DFT results

amorphous InGaZnO4, Ga atom (bonded to 4 O; 3.52 Å from the defect) at an O vacancy holding two H (charge 0; as one H on metal and a hydroxyl; the missing O was bonded to 3 In; nearest metals In at 2.0 Å, In at 2.1 Å, In at 2.3 Å, Zn at 3.0 Å and Zn at 3.2 Å) / LAK on r2SCAN geometries (remark: such values missed their lab check; a learned potential made the glass; it may ionize in a larger cell; includes a lasting rearrangement of the glass) / quadrupole coupling C_Q of ⁷¹Ga: 26.4 MHz